First-principles data

When the (100) surface of SrCa(O2)2 [C2/m] is calculated with r2SCAN, the surface energy is 0.27 J/m2.